{"formula": "Ru-Fe-Al compound Ru₂FeAl", "sg": "Fm3̄m, no. 225", "xc": "MACE-MPA-0 (machine-learned potential)", "remark": "not the ground state", "bulk modulus [GPa]": 231}